| formula | symmetry | functional | remark | mixing energy relative to Ba2Se3 and Ba2S3 in the P-1 structure [meV/atom] |
|---|---|---|---|---|
| Ba2SeS2 | C2/m, no. 12 | HSE06 | doubtful: it includes the strain energy of another functional's geometry | -42.98 |